Calculated properties

HSE06-D3(BJ)//r2SCAN+rVV10 predicts that benzenethiol adsorbed on non-crystalline SiO₂ with 4.1 surface OH groups per square nanometer (1.45 nm² surface unit cell) (remark: not checked against measurements; one patch of a glass that a learned potential made; the slab has a lower form) has an energy of molecular adsorption, with negative values meaning bound of -1.11 eV.